Calculated properties

compound	case	functional	remark	Bader charge of Al (ground state) [e]	Bader charge of Al (with the core hole, counting its charge) [e]
a-Al2O3 (7.2 F/nm²)	surface Al atom (bonded to F and 4 O, and to N of the adsorbate; 1.7 Å below the adsorbate-free surface's top heavy atom) beside intact adsorbed pyridine, surface coverage 0.90 nm⁻²	r2SCAN on r2SCAN+rVV10 geometries	one small patch, and a learned potential made the glass; the surface is metastable, as it has a lower form	2.52	2.95